Within HSE06, Ir2Ni (No. 62) is found to have a ρ of 18.48 g/cm³ and an energy relative to competing phases of 113 meV/atom.
Within r²SCAN+rVV10, Sc3AlB5 (P-62m) is found to have a ρ of 3.49 g/cm³, a cohesive energy (E_coh) of 5.98 eV per atom and a DOS at EF of 0.293 per eV per atom.
Within r²SCAN+D4, IrTe (No. 166) is found to have a ρ of 11.85 g/cm³, an energy relative to competing phases of 350 meV/atom and a DOS at EF of 0.83 per eV per atom.
Within r2SCAN, CoNb4Ge (No. 124) is found to have a ρ of 8.53 g/cm³, an energy relative to competing phases of 34 meV/atom, a cohesive energy (E_coh) of 5.99 eV per atom and a DOS at EF of 0.81 per eV per atom.
V2CaO4 (No. 14) was studied in r²SCAN+U, where its ρ equals 4.61 g/cm³ and its energy relative to competing phases equals -72 meV/atom.
In the lab, CaSi2 (R-3m) shows a density of 2.5 g/cm³ (298 K). Within HSE06+D3, CaSi2 (No. 194) is found to have a ρ of 2.49 g/cm³ and an energy relative to competing phases of 65 meV/atom.
Zr3C2N (No. 164) was studied in r2SCAN, where its ρ equals 6.76 g/cm³, its energy relative to competing phases equals 1 meV/atom, its cohesive energy (E_coh) equals 7.55 eV per atom and its DOS at EF equals 0.17 per eV per atom.
Mo3N2 (No. 166) was studied in vdW-DF-cx, where its ρ equals 9.46 g/cm³, its energy relative to competing phases equals 8 meV/atom and its DOS at EF equals 0.54 per eV per atom.
Within r2SCAN, Y2O4 (No. 12) is found to have a ρ of 5.20 g/cm³, an energy relative to competing phases of 1 meV/atom and a cohesive energy (E_coh) of 6.50 eV per atom.
Experiment gives LaC2 (I4/mmm) a density of 5.35 g/cm³ (α, tetragonal, X-ray). Within rev-vdW-DF2, α-LaC2 is found to have a ρ of 5.37 g/cm³, an energy relative to competing phases of -4 meV/atom and a DOS at EF of 0.35 per eV per atom.
AgCa2N (No. 2) was studied in r2SCAN, where its ρ equals 4.15 g/cm³, its energy relative to competing phases equals -6 meV/atom, its cohesive energy (E_coh) equals 3.67 eV per atom and its DOS at EF equals 0.12 per eV per atom.
Within r2SCAN, W3LuC (No. 123) is found to have a ρ of 15.90 g/cm³, an energy relative to competing phases of 111 meV/atom, a cohesive energy (E_coh) of 7.30 eV per atom and a DOS at EF of 0.33 per eV per atom.